First-principles data

At the r²SCAN level, NiCr (Pmma) shows a lowest zone-center optical phonon frequency (negative if imaginary) of 121.5 cm^-1.

According to GGA-PBEsol, ScTaO4 (C2/c) has a lowest zone-center optical phonon frequency (negative if imaginary) of 105.2 cm^-1, a lattice thermal conductivity at 300 K, averaged over x, y and z of 3.753 W/(m K) and an isotropic average of the lattice thermal conductivity tensor at 300 K in the absence of isotopic disorder of 3.754 W/(m K).